DFT results

DyNi12Tl3 (space group P4/mmm) by PBE -> unit-cell parameter a 3.802 Å, unit cell dimension c 15.15 Å
Ga5AlN4P2 (space group P3m1) by PBEsol -> density of electronic states g(E) within roughly 0.4 eV on either side of the Fermi level 0.066 states/eV per atom
Bi₂GeSnTe₅ (space group Cm), +3.6% uniaxial strain along [100] by PBEsol -> strain energy per atom 6.287 meV atom⁻¹, σ_uniaxial (tensile > 0) 1.712 GPa
K2PtCl6-type Cl₆Rb₂Zr by PBEsol -> ΔEf -2.02 eV per atom